an O vacancy with 2 N in place of 2 O beside it near the interface of amorphous Al2O3 on amorphous InGaZnO4, 0.2 Å into the amorphous InGaZnO4 from interface 1
functional: r2SCAN meta-GGA
remark: one site in one model; a metastable level in HSE06; the same calculation in HSE06 missed its lab check
(+1/0) charge transition level above the a-InGaZnO$_{4}$ VBM: 1.02 eV

interstitial H near the interface of a-SiO$_{2}$ on a-InGaZnO$_{4}$ (interface model 2), 0.4 Å inside a-SiO$_{2}$ from interface 2, coordinated by 1 O (q = +1) or 1 Zn (q = -1)
functional: r2SCAN meta-GGA
remark: one site in one model; a metastable level in HSE06; the H stays a proton, with its electrons on the stack's own atoms; its depth differs with its charge; the same calculation in HSE06 missed its lab check
(0/-1) charge transition level above the a-InGaZnO$_{4}$ VBM: 1.31 eV

interstitial O near the interface of amorphous HfO2 on amorphous InGaZnO4, 0.5 Å into the amorphous HfO2 from interface 1, bonded to 1 O + 1 Zn at charge +2, bonded to 1 Hf + 1 In + 1 Zn at charge -2
functional: TASK
remark: one site in one model; one charge is only metastable; the glass itself may hold the carrier; its depth differs with its charge; the same calculation in HSE06 missed its lab check
(+1/0) charge transition level above the a-InGaZnO$_{4}$ VBM: -0.04 eV